First-principles data

formula & space group & functional & highest magnetic moment on any atom [μB] & magnetic polarization J [T] & E(lowest non-FM order) − E(FM) [meV per magnetic atom] \\
\hline
Ni$_{2}$MnO$_{4}$ & P-1 & r²SCAN+U & 3.36 & 0.81 & 20.3 \\